Calculated properties

ZrS3 [P2_1/m, no. 11], uniaxial strain ε = +0.75% along [100]
functional: GFN1-xTB (tight binding)
remark: doubtful: it relaxed to a cell whose proportions differ from the given one's by over 8%; without LO-TO splitting
highest optical phonon frequency at Γ: 485 cm-1
measured: unstrained ZrS3 (P21/m): highest zone-centre phonon 529 cm⁻¹ (298 K, Ag mode, Raman)

AgHfSb [P4/nmm]
functional: GGA-PBEsol
remark: without LO-TO splitting
highest optical phonon frequency at Γ: 167 cm-1

ZrCuAl2 [P4/mmm, no. 123]
functional: HSE
D(E) averaged from about 0.2 eV below to about 0.2 eV above EF: 0.294 states/eV per atom
average band velocity magnitude at EF: 6.946 10⁵ m/s
isotropic shear modulus μ (Hill approximation): 76.45 GPa
Hill Young's modulus EH: 187.3 GPa
elastic tensor component C11: 192.6 GPa
elastic tensor component C12: 79.08 GPa

MgV2O6 [C2/m], -0.8% biaxial strain in the (010) plane
functional: r2SCANh
computed band gap: 4.00 eV